Calculated properties

Within PBE0-D3(BJ), the gas-phase reaction AlCl2(NC4H8) → AlCl2 + NC4H8 (NC4H8: pyrrolidino) is found to have an Al-N bond distance to the departing ligand in the reactant complex of 1.746 angstrom, a total WMBO to the leaving ligand of 0.92, a relaxed force constant of the breaking bond of 429 N/m, a total Bader charge of the departing ligand in the reactant complex of -0.77 e and a ΔE_elec for dissociation into unrelaxed fragments of 389 kJ/mol. the gas-phase reaction AlMe2(NH2) → AlMe2 + NH2 was studied in PBE0-D3(BJ), where its Al-N bond distance to the departing ligand in the reactant complex equals 1.774 angstrom, its total WMBO to the leaving ligand equals 0.97, its relaxed force constant of the breaking bond equals 379 N/m, its total Bader charge of the departing ligand in the reactant complex equals -0.82 e and its ΔE_elec for dissociation into unrelaxed fragments equals 459 kJ/mol. the gas-phase reaction AlF3(NHMe2) → AlF3 + HNMe2 was studied in PBE0-D3(BJ), where its Al-N bond distance to the departing ligand in the reactant complex equals 1.980 angstrom, its total WMBO to the leaving ligand equals 0.40, its relaxed force constant of the breaking bond equals 161 N/m, its total Bader charge of the departing ligand in the reactant complex equals 0.06 e and its ΔE_elec for dissociation into unrelaxed fragments equals 234 kJ/mol. the gas-phase reaction AlH2(NMe2) → AlH2 + NMe2 was studied in PBE0-D3(BJ), where its Al-N bond distance to the departing ligand in the reactant complex equals 1.771 angstrom, its total WMBO to the leaving ligand equals 0.98, its relaxed force constant of the breaking bond equals 389 N/m, its total Bader charge of the departing ligand in the reactant complex equals -0.79 e and its ΔE_elec for dissociation into unrelaxed fragments equals 396 kJ/mol.